Formula, Symmetry, Theory, Remark, Energy of mixing from YPd2Bi and AgPd2Bi in the P4/mmm structure [meV/atom]
YAgPd4Bi2, P4/mmm, MS0, doubtful: it includes the strain energy of another functional's geometry, -7.315